Simulation summary

chalcopyrite zinc tin arsenide, (110) slab by r2SCAN+rVV10 (remark: on (110), with the saddle 0.75 eV below the gas) -> barrier to splitting gaseous H2S in the try's functional 0.00 eV